DFT results

Task: estimate the PBEsol result for wurtzite Al0.67Sc0.33N with La on 8.33% of the cation sites ((0001) film at -2% biaxial strain, one quasi-random Al28Sc16La4N48 cell) (remark: the same calculation in r2SCAN+rVV10 missed its lab check).
Answer: high-frequency dielectric constant perpendicular to the c axis 5.99 and optical dielectric constant along the c-axis 6.12

Task: estimate the HSE06 result for wurtzite GaN with Mg on 8.33% of the cation sites and Ta on 4.17% of the cation sites (stress-free, one quasi-random Ga42Mg4Ta2N48 cell) (remark: the same calculation in r2SCAN+rVV10 missed its lab check).
Answer: high-frequency dielectric constant perpendicular to the c axis 5.13 and optical dielectric constant along the c-axis 5.28

Task: estimate the PBEsol result for wurtzite Ga0.75Sc0.25N with Gd on 16.7% of the cation sites (stress-free, one quasi-random Ga28Sc12Gd8N48 cell) (remark: the same calculation in r2SCAN+rVV10 missed its lab check).
Answer: high-frequency dielectric constant perpendicular to the c axis 6.61 and optical dielectric constant along the c-axis 6.79

Task: estimate the PBEsol result for wurtzite AlN with Ca on 16.7% of the cation sites and Zr on 16.7% of the cation sites ((0001) film at -3% biaxial strain, one quasi-random Al32Ca8Zr8N48 cell) (remark: the same calculation in r2SCAN+rVV10 missed its lab check).
Answer: high-frequency dielectric constant perpendicular to the c axis 5.63 and optical dielectric constant along the c-axis 5.80

Task: estimate the PBEsol result for Mg and Nb co-doped wurtzite GaN (8.33% and 4.17% of cation sites, respectively) (zero pressure, one Ga42Mg4Nb2N48 SQS) (remark: the same calculation in r2SCAN+rVV10 missed its lab check).
Answer: high-frequency dielectric constant perpendicular to the c axis 6.00 and optical dielectric constant along the c-axis 6.22

Q: What does LDA give for Ca and Hf co-doped wurtzite Al0.67Sc0.33N (8.33% and 8.33% of cation sites, respectively) (zero pressure, one Al24Sc16Hf4Ca4N48 SQS) (remark: the same calculation in r2SCAN+rVV10 missed its lab check)?
A: The high-frequency dielectric constant perpendicular to the c axis is 5.84 and the optical dielectric constant along the c-axis is 6.29.

Q: What does r2SCAN give for wurtzite AlN with La on 8.33% of the cation sites, with the dopants filling adjacent basal planes in turn (stress-free, Al44La4N48 cell) (remark: the same calculation in r2SCAN+rVV10 missed its lab check)?
A: The high-frequency dielectric constant perpendicular to the c axis is 4.77 and the optical dielectric constant along the c-axis is 4.76.

Task: estimate the HSE06 result for Zn and Zr co-doped wurtzite AlN (12.5% and 12.5% of cation sites, respectively) (zero pressure, one Al36Zn6Zr6N48 SQS) (remark: the same calculation in r2SCAN+rVV10 missed its lab check).
Answer: high-frequency dielectric constant perpendicular to the c axis 4.75 and optical dielectric constant along the c-axis 4.97

Q: What does r2SCAN+rVV10 give for wurtzite AlN with Be on 16.7% of the cation sites and Hf on 16.7% of the cation sites (stress-free, one quasi-random Al32Be8Hf8N48 cell) (remark: this method missed its lab check)?
A: The high-frequency dielectric constant perpendicular to the c axis is 4.89 and the optical dielectric constant along the c-axis is 5.12.

Q: What does r2SCAN give for wurtzite Al0.67Sc0.33N alloyed with Ga at 16.7% of the cation sites ((0001) film, +2% biaxial strain, one Al24Sc16Ga8N48 SQS) (remark: the same calculation in r2SCAN+rVV10 missed its lab check)?
A: The high-frequency dielectric constant perpendicular to the c axis is 5.20 and the optical dielectric constant along the c-axis is 5.46.

Task: estimate the PBEsol result for wurtzite Ga0.75Sc0.25N alloyed with Y at 4.17% of the cation sites (zero pressure, one Ga34Sc12Y2N48 SQS) (remark: the same calculation in r2SCAN+rVV10 missed its lab check).
Answer: high-frequency dielectric constant perpendicular to the c axis 6.25 and optical dielectric constant along the c-axis 6.41

Q: What does r2SCAN give for wurtzite AlN alloyed with Cr at 8.33% of the cation sites (zero pressure, one Al44Cr4N48 SQS) (remark: the same calculation in r2SCAN+rVV10 missed its lab check; the cell is held, and may deform if free)?
A: The high-frequency dielectric constant perpendicular to the c axis is 4.72 and the optical dielectric constant along the c-axis is 5.01.